Computed values

Within DFT (r2SCAN), a Zn atom (bonded to 4 O; 3.07 Å from the defect) at interstitial H (charge -1; as H on metal; nearest metals Zn at 1.6 Å, Zn at 1.7 Å, Zn at 2.4 Å, Zn at 2.4 Å and Zn at 3.0 Å) in amorphous Ga-Zn-O with Ga:Zn = 1:5 (remark: not checked against measurements; a learned potential made the glass; usually not the lowest form at this charge; without the cell's charged background, about 0.2 eV higher per unit of positive charge; with the core hole its sign may differ) is found to have a Zn 1s binding energy shift in the initial-state approximation, relative to the Zn mean in the pristine film of -0.02 eV and an initial-state zinc 1s core-electron binding energy minus that of the same atom without the defect of 0.29 eV.
An O atom (bonded to 3 In and 1 Zn; 3.00 Å from the defect) at an O vacancy (charge +2; the missing O was bonded to 4 Zn; nearest metals Zn at 1.9 Å, Zn at 2.2 Å, Zn at 2.4 Å, Zn at 2.7 Å and Zn at 2.9 Å) in amorphous oxide with a metal composition of In:Ga:Zn = 1:1:2 was studied in DFT (r2SCAN) (remark: not checked against measurements; a learned potential made the glass; without the cell's charged background, about 0.2 eV higher per unit of positive charge; with the core hole its sign may differ), where its O 1s binding energy shift in the initial-state approximation, relative to the O mean in the pristine film equals 0.44 eV and its initial-state oxygen 1s core-electron binding energy minus that of the same atom without the defect equals 0.11 eV.
Co at a substitutional site in diamond-cubic Ge (at the measured lattice, charge -2, spin 3/2, about Td symmetry, nucleus: Ge with 4 Ge at 2.45 to 2.46 Å, 8.01 Å from the atom with the most spin, mean of 12 alike) was studied in hybrid DFT (HSE06) (remark: the isotropic part lacks core polarization), where its smallest-magnitude principal value of the ⁷³Ge hyperfine tensor equals -1.21 MHz, its ⁷³Ge A-tensor principal component (second largest in magnitude) equals -1.22 MHz and its ⁷³Ge A-tensor eigenvalue of largest magnitude equals -1.43 MHz.
Within hybrid DFT (HSE06), a Ce-on-Mg substitution in Al₂MgO₄ spinel is found to have a r_min(Ce–O), charge state q = +2 of 2.05 Å, an off-center displacement of Ce (charge state +2) of 0.00 Å, a r_min(Ce–O), charge state q = +1 of 2.13 Å, an off-center displacement of Ce (charge state +1) of 0.01 Å, a r_min(Ce–O), charge state q = 0 of 2.16 Å and an off-center displacement of Ce (charge state 0) of 0.00 Å.
Within hybrid DFT (HSE06), an O atom (bonded to 2 Si at 1.62 Å with an angle of 170°; 5.0 Å into the amorphous SiO2 from the interface) in a stack of SiO2 on 3C-SiC(001) (remark: one small model of the interface) is found to have a ground-state intrinsic atomic orbital charge q_IAO of O of -0.92 e.
Within optB88-vdW on rev-vdW-DF2 geometries, an ordered monolayer of the thiol C8H18S (R-SH → RS* + H*, R = octyl, H* on a surface anion) on bare tetragonal SrTiO3(001), SrO-ended (remark: not checked against measurements; a small difference, which magnifies errors; at one density or more, protons moved, so the layer isn't quite the equation's product) is found to have a differential reaction energy per molecule from 3.30 to 4.95 molecules/nm² (negative = favorable) of -1.8 eV.
A F-on-N substitution complexed with a Mg-on-Ga substitution in wurtzite GaN (charge 0, spin 1/2, about C1 symmetry, nucleus: Mg with 1 F at 1.99 Å and 3 N at 2.01 to 2.02 Å, part of the defect, 3.32 Å from the atom with the most spin) was studied in PBEsol on HSE06 geometries (remark: this charge is never the stable one; the isotropic part lacks core polarization), where its isotropic HFCC of magnesium-25 equals -2.25 MHz and its anisotropic ²⁵Mg hyperfine coupling constant b (A∥ = a + 2b) equals -0.52 MHz.
Within DFT (r2SCAN), a Ga atom (bonded to 4 O; 3.32 Å from the defect) at interstitial H (charge +1; as a hydroxyl; nearest metals Ga at 2.5 Å, Zn at 2.6 Å, Zn at 2.8 Å, In at 2.9 Å and In at 2.9 Å) in amorphous oxide with a metal composition of In:Ga:Zn = 2:3:1 (remark: not checked against measurements; a learned potential made the glass; without the cell's charged background, about 0.2 eV higher per unit of positive charge; with the core hole its sign may differ) is found to have a Ga 1s binding energy shift in the initial-state approximation, relative to the Ga mean in the pristine film of -0.26 eV and an initial-state gallium 1s core-electron binding energy minus that of the same atom without the defect of -0.06 eV.
Within PBEsol ΔSCF on r²SCAN+rVV10 geometries, an O atom (bonded to Ru; accepting an H bond from O) of intact adsorbed RuO4 on hydroxylated monoclinic HfO2(-111), with 2.3 terminal OH, 2.3 bridging OH and 2.3 H2O per nm² (coverage 0.76 per nm²) (remark: not checked against measurements; a bond of the surface opens; less sure, as electrons probably drifted into a level that the hole pulls down) is found to have an O 1s binding energy shift relative to O bonded to Ru in gas-phase RuO₄ of -3.93 eV.
Within r²SCAN+rVV10, a single Na adatom on monolayer MoSe₂ (remark: this method missed its lab check on metal adatoms; may depend on the cell and k-mesh) is found to have an adatom adsorption energy, E_ads = E(slab+atom) − E(slab) − E(atom) of -1.126 eV.
An O vacancy (charge +2; 1.8 Å into the amorphous ZrO2 from the interface; nearest its centre are O at 2.0 Å, O at 2.2 Å and O at 2.3 Å) in a stack of a-ZrO₂/a-Al₂O₃ stack was studied in PBEsol on HSE06 geometries (remark: atoms' shifts narrowly missed their lab check; one small model of the interface; includes a wider rearrangement of the stack), where its defect-induced Zr 3d BE shift in the initial-state approximation (one atom, 2.5 Å from the defect center) equals 0.41 eV, its defect-induced O 1s BE shift in the initial-state approximation (one atom, 2.6 Å from the defect center) equals 0.58 eV, its defect-induced Zr 3d BE shift in the initial-state approximation (one atom, 3.0 Å from the defect center) equals 0.20 eV, its defect-induced O 1s BE shift in the initial-state approximation (one atom, 3.0 Å from the defect center) equals 0.69 eV, its initial-state ΔBE(O 1s) due to the defect (single atom, lower ΔBE of 2 site types 3.1 Å from defect center) equals 0.22 eV and its defect-induced O 1s XPS binding energy shift in the initial-state approximation for the one atom of the higher-valued of 2 types located 3.1 Å from the center of the defect equals 0.28 eV.
Within a mean-field microkinetic model on rev-vdW-DF2 (worse than guessing on published processes), thermal ALD of CoSi2 on Si-terminated CoSi2(111) from CoH(PF3)4, then SiH3CH3 (doses: 10 Pa for 2 s then 100 Pa for 10 s, with 5 s purges) (remark: this model missed its lab check; growth from the precursor alone may be false; saturation is unsure, as dense layers rebuild the surface; no growth of CoSi2, with solid C favoured; that may be false, as this functional puts deposition too far uphill) is found to have a net growth per cycle of cobalt at a deposition temperature of 100 °C of 0.00 atoms/nm², a net growth per cycle of silicon at a deposition temperature of 100 °C of 0.00 atoms/nm², a net growth per cycle of cobalt at a deposition temperature of 200 °C of 0.00 atoms/nm², a net growth per cycle of silicon at a deposition temperature of 200 °C of 0.00 atoms/nm², a net growth per cycle of cobalt at a deposition temperature of 300 °C of 0.00 atoms/nm² and a net growth per cycle of silicon at a deposition temperature of 300 °C of 0.00 atoms/nm².
Within harmonic transition-state theory on rev-vdW-DF2, dissociation of adsorbed MoOI into MoO* and I* on Si-terminated Mo₅Si₃(110) (remark: this method missed its lab check on barriers) is found to have a log10(kf/s⁻¹) at 200 °C of -3.7, a log10(kf/s⁻¹) at 300 °C of -0.7, a log10(kf/s⁻¹) at 400 °C of 1.4 and a lg(k_rev/s⁻¹) at 300 °C, site-normalised, unit coverages of 1.5.
the loss of one H atom from adsorbed N₂H₄ to the Mo(110) surface, leaving NH₂NH* and H*, at a N(CH₃)₂ precoverage of 4.5 per nm² (supercell area of 1.12 nm²) was studied in RPBE//rev-vdW-DF2 (remark: not checked against measurements; the layer rearranges into a higher form than its reference, and a lower one may exist), where its reaction energy E_rxn, non-interacting separate adsorbates equals -1.16 eV.
Interstitial Pt in Mo2C in Pbcn was studied in optB86b-vdW on r²SCAN geometries (remark: not checked against measurements; a lower, disordered structure isn't counted), where its dissolution energy of Pt, referenced to bulk Pt equals 5.36 eV.
Within RPBE, Si substituting for Cu at the Σ5 (210)[001] symmetric tilt grain boundary in fcc Cu (one Si atom per 0.14 nm² of boundary, pulled along its normal at 0 K with the lateral lattice held, 30-site bicrystal 3.6 Å across at its narrowest with boundaries 12 Å apart) (remark: not checked against measurements; a rearranged structure's, as it gave way in part first, so it may depend much on the loading steps; usually a few % past an instability) is found to have a theoretical strength σth (maximum normal stress in tension) of 13.6 GPa.